wurtzite ZnO (P63mc), Pt migration by the interstitial mechanism, path: the lowest for long-range travel within one plane, charge 0 / hybrid DFT (HSE06) (remark: a rival form or path lies close; not checked against measurements) / lowest principal value of the saddle's elastic dipole less the ground state's orientation average (positive if it expands the crystal): -3.0 eV / middle principal value of the saddle's elastic dipole less the ground state's orientation average (positive if it expands the crystal): -0.2 eV / highest principal value of the saddle's elastic dipole less the ground state's orientation average (positive if it expands the crystal): 3.3 eV
fluorite calcium difluoride, vacancy-assisted diffusion of substitutional scandium on calcium sites, path: the lowest for long-range travel, charge -1 / DFT (r2SCAN) (remark: not checked against measurements) / lowest principal value of the saddle's elastic dipole less the ground state's orientation average (positive if it expands the crystal): 5.9 eV / middle principal value of the saddle's elastic dipole less the ground state's orientation average (positive if it expands the crystal): 13.3 eV / highest principal value of the saddle's elastic dipole less the ground state's orientation average (positive if it expands the crystal): 14.8 eV